Computed values

Q: What does PBEsol ΔSCF on r²SCAN+rVV10 geometries give for a surface N atom (bonded to 2 Si, and to Si of the adsorbate; 0.2 Å below the adsorbate-free surface's top heavy atom) beside reacted SiHCl3 (split into Cl2HSi (on N and Si) and Cl (on Si)) on clean β-Si3N4(0001) slab (coverage 0.67 × 10¹⁴ cm⁻²) (remark: its lab check passed, but had no case like this; the surface is metastable, as it has a lower form; other products may be lower)?
A: The binding energy Eb of the nitrogen 1s level with respect to the vacuum level of the surface without adsorbates (calibrated to one measured line) is 403.77 eV and the binding energy offset of the nitrogen 1s photoemission peak from the substrate's own peak is 0.95 eV.

Task: estimate the r²SCAN ΔSCF on r²SCAN+rVV10 geometries result for a surface N atom (bonded to 3 Ga, and to Si of the adsorbate; 0.1 Å above the adsorbate-free surface's top heavy atom) beside reacted SiH(NMe2)3 (split into C4H13N2Si (on Ga and N) and C2H6N (on Ga)) on pristine GaN(10-10) (coverage 1.01 × 10¹⁴ cm⁻²) (remark: its lab check passed, but had no case like this; other products may be lower).
Answer: binding energy Eb of the nitrogen 1s level with respect to the vacuum level of the surface without adsorbates (calibrated to one measured line) 402.32 eV, binding energy offset of the nitrogen 1s photoemission peak from the substrate's own peak 0.53 eV, initial-state contribution to the N 1s core-level shift relative to the substrate peak 0.23 eV and final-state (screening) contribution to the N 1s binding energy shift from the substrate line 0.30 eV

Task: estimate the r²SCAN ΔSCF on r²SCAN+rVV10 geometries result for an N atom (in C10H24N3W; bonded to 2 C and W) of reacted W(NtBu)2(NMe2)2 (split into C10H24N3W (on Mo) and C2H6N (on Mo)) on clean (110) surface of molybdenum (coverage 0.65 × 10¹⁴ cm⁻²) (remark: its lab check passed, but had no case like this; other products may be lower).
Answer: EB(N 1s) (EF = 0, calibrated to one experimental line) 398.48 eV

Q: What does PBEsol ΔSCF on r²SCAN+rVV10 geometries give for an N atom (bonded to 2 C and Hf; one of 2 alike) of intact adsorbed HfCp(NMe2)3 on clean (110) surface of tungsten (coverage 0.88 × 10¹⁴ cm⁻²) (remark: its lab check passed, but had no case like this; partly dissociated, with a bond stretched by over 18%)?
A: The EB(N 1s) (EF = 0, calibrated to one experimental line) is 397.95 eV.

Task: estimate the HSE06 ΔSCF on r²SCAN+rVV10 geometries result for a surface N atom (bonded to 2 H, and to W of the adsorbate; 3.4 Å above the adsorbate-free surface's top heavy atom) beside reacted WF6 (split into F5H2NW (with NH2 from the slab, on Hf and O) and F (on Hf)) on aminated m-HfO2(001) with 3.8 bridging NH2/nm² and 3.8 bridging OH/nm² (coverage 0.95 × 10¹⁴ cm⁻²) (remark: its lab check passed, but had no case like this; the surface is metastable, as it has a lower form; other products may be lower; less sure, as electrons probably drifted into a level that the hole pulls down).
Answer: binding energy Eb of the nitrogen 1s level with respect to the vacuum level of the surface without adsorbates (calibrated to one measured line) 403.18 eV

Task: estimate the RPBE ΔSCF on r²SCAN+rVV10 geometries result for a surface N atom (bonded to 2 Ta, and to Si of the adsorbate; 0.9 Å above the adsorbate-free surface's top heavy atom) beside reacted SiH3 (split into SiH (on N and Ta) and 2 × H (on Ta)) on distorted cubic TaN(100) without adsorbates (coverage 0.65 × 10¹⁴ cm⁻²) (remark: its lab check passed, but had no case like this; the thin slab distorts; the surface is metastable, as it has a lower form; the slab is probably too thin, so it may be 0.4 eV off; other products may be lower).
Answer: EB(N 1s) (EF = 0, calibrated to one experimental line) 396.53 eV and binding energy offset of the nitrogen 1s photoemission peak from the substrate's own peak -1.92 eV

Task: estimate the r²SCAN ΔSCF on r²SCAN+rVV10 geometries result for a surface N atom (bonded to 5 Ti, and to Ti of the adsorbate; level with the adsorbate-free surface's top heavy atom) beside the adsorbed product of the step Ti(OiPr)4 → Ti(OiPr)3* + OiPr* on pristine TiN(100) (coverage 0.86 × 10¹⁴ cm⁻²) (remark: its lab check passed, but had no case like this; not fully relaxed in its magnetic state; the product may have lower forms; the hole is probably overscreened in this small cell).
Answer: EB(N 1s) (EF = 0, calibrated to one experimental line) 397.50 eV, binding energy offset of the nitrogen 1s photoemission peak from the substrate's own peak 0.28 eV and final-state (screening) contribution to the N 1s binding energy shift from the substrate line 0.04 eV

Task: estimate the r²SCAN ΔSCF on r²SCAN+rVV10 geometries result for an N atom (bonded to 2 H and C, and to Si of the surface; donating 2 H bonds to Cl) of intact adsorbed aniline on Si0.5Ge0.5(100)-(2×1), with one Cl on each dimer atom (coverage 0.82 per nm²) (remark: one random arrangement of the alloy).
Answer: binding energy Eb of the nitrogen 1s level with respect to the vacuum level of the surface without adsorbates (calibrated to one measured line) 406.19 eV

Task: estimate the r²SCAN ΔSCF on r²SCAN+rVV10 geometries result for an N atom (in a molecule with no bond to the surface; bonded to N and 2 C; accepting an H bond from O) of intact adsorbed Me2NNH2 on silanol-terminated SiO2 (α-cristobalite, (101) face) with 4.9 single ≡Si–OH sites per nm² (coverage 0.61 × 10¹⁴ cm⁻²) (remark: its lab check passed, but had no case like this).
Answer: binding energy Eb of the nitrogen 1s level with respect to the vacuum level of the surface without adsorbates (calibrated to one measured line) 406.55 eV

Task: estimate the PBEsol ΔSCF on r²SCAN+rVV10 geometries result for an N atom (bonded to 2 C and Hf; one of 2 alike) of intact adsorbed Hf(NEtMe)4 on pristine C54 TiSi2(001) (coverage 0.64 × 10¹⁴ cm⁻²) (remark: its lab check passed, but had no case like this; the thin slab distorts; the surface is metastable, as it has a lower form; the hole is probably overscreened in this small cell; a charge-transfer final state, so the main line may lie higher).
Answer: EB(N 1s) (EF = 0, calibrated to one experimental line) 398.39 eV

Q: What does r²SCAN ΔSCF on r²SCAN+rVV10 geometries give for an N atom (in a molecule with no bond to the surface; bonded to 2 C and Mo; one of 2 alike) of intact adsorbed Mo(NtBu)2(NMe2)2 on hydroxylated α-Al2O3(0001) (15.3 bridging OH/nm²) (coverage 0.73 × 10¹⁴ cm⁻²) (remark: its lab check passed, but had no case like this)?
A: The binding energy Eb of the nitrogen 1s level with respect to the vacuum level of the surface without adsorbates (calibrated to one measured line) is 402.40 eV.

Q: What does r²SCAN ΔSCF on r²SCAN+rVV10 geometries give for an N atom (bonded to 2 H and C, and to La of the surface; donating 2 H bonds to O) of intact adsorbed aniline on hydroxyl-terminated hexagonal La2O3(0001) with a surface OH density of 10.0 nm⁻² (coverage 0.83 × 10¹⁴ cm⁻²) (remark: its lab check passed, but had no case like this; one of several forms of this termination; the surface is metastable, as it has a lower form; a bond of the surface opens; a little less sure, as it converged slowly)?
A: The binding energy Eb of the nitrogen 1s level with respect to the vacuum level of the surface without adsorbates (calibrated to one measured line) is 403.28 eV.

Task: estimate the HSE06 ΔSCF on r²SCAN+rVV10 geometries result for an N atom (in C6H17HfN2O; bonded to 2 C and Hf; one of 2 alike) of the adsorbed product of the step O-Hf(NEtMe)3* + H2O → O-Hf(NEtMe)2(OH)* + HNEtMe (earlier: Hf(NEtMe)4 binds at O-H and loses NEtMe as HNEtMe) on hydroxylated monoclinic ZrO2 (001) facet with 7.5 μ-OH groups per nm² (coverage 0.93 × 10¹⁴ cm⁻²) (remark: its lab check passed, but had no case like this; the product may have lower forms).
Answer: binding energy Eb of the nitrogen 1s level with respect to the vacuum level of the surface without adsorbates (calibrated to one measured line) 402.20 eV